HSE06+D3 gives Nd2GeI2 [P-3m1] (remark: 4f levels left out) a calculated smallest direct gap of 0.59 eV.

Meep, on r²SCAN gives PrRuSi [Pnma, orthorhombic] an extinction ratio of the wire grid at 365 nm of 33.1 dB and a WGP transmission T (λ = 365 nm) of 65 %.

Meep, on r²SCAN predicts that Fe3GaPt4 [Pmmm, orthorhombic] has an extinction ratio of the wire grid at 365 nm of 31.8 dB and a WGP transmission T (λ = 365 nm) of 67 %.

HSE06 predicts that Ca6S5Te [C2/m, monoclinic] has a total magnetic moment per atom of 0.0 Bohr magnetons per atom.

r²SCAN gives ordered CuGaTe0.5S1.5 [C2, monoclinic] a phonon thermal conductivity κph in the direction where it is highest, from the Boltzmann equation with r2SCAN at 300 K of 8.62 W/m·K.

perturbation theory (r²SCAN) gives YVO4 [I41/amd] (temperature: 900, bands: hse06, carriers: electrons, doping: 19) a high-frequency dielectric constant ε∞ used in the AMSET calculation of 4.0.

strained cells' levels (r²SCAN, without spin-orbit coupling) gives epsilon-indium sulfide (temperature: 300, bands: hse06, carriers: holes, doping: 19) a hole deformation potential of 0.7 eV.

r²SCAN predicts that C2HfZr2 (001) [Fddd, orthorhombic] has a workfunction of 3.0 eV.

HSEsol predicts that ScInS3 [Cmc21] has a total magnetic moment per atom of 0.0 Bohr magnetons per atom.

r²SCAN gives GaO9Ta3 [Pmma, orthorhombic] a density of 7.99 g/cm3, an energy relative to the most stable decomposition products of 99 meV atom⁻¹ and a cohesive energy Ec of 6.83 eV/atom.

r²SCAN gives cubic silicon diphosphide an E_form of -0.1 eV/atom.

r²SCAN+DMFT at 600 K with a fixed double counting, paramagnetic, with an assumed rate for phonons gives Mn3Rh13 [Amm2] a DMFT resistivity at 600 K of 32.2 μΩ cm and a paramagnetic DMFT Seebeck coefficient at 600 K of 1 μV K⁻¹.

r²SCAN gives ordered BeGe0.5Si0.5N2 [Pc, monoclinic] a density of 4.14 g/cm3, an energy relative to the most stable decomposition products of 3 meV atom⁻¹ and a cohesive energy Ec of 5.49 eV/atom.

HSE06 gives NaAlF4 [Cmcm] a calculated band gap of 9.3 eV.

AMSET without the carriers' screening of phonons (r²SCAN's bands fitted to HSE06's, without spin-orbit coupling) gives Bi2STe2 [R-3m, rhombohedral] (temperature: 600, bands: hse06, carriers: electrons, doping: 19) a thermoelectric power from AMSET for 10¹⁹ electrons/cm³ at 600 K of -144 μV K⁻¹, a peak n-type thermoelectric power factor S²σ at 600 K from AMSET of 5.0 μW/(cm K²), a peak n-type thermoelectric power factor S²σ at 600 K along the most favorable axis, from AMSET of 6.5 μW/(cm K²), a ratio of the maximum n-type power factor along the best axis to the worst-axis power factor at the same carrier concentration (AMSET, 600 K) of 2.8 and a zT_max (n-type, 600 K, assumed κ_lat) of 0.22.

HSE06 gives CaFe3O12Ti4 [Im-3, cubic] (remark: the magnetic order is undecided) a total magnetic moment per atom of 0.0 Bohr magnetons per atom.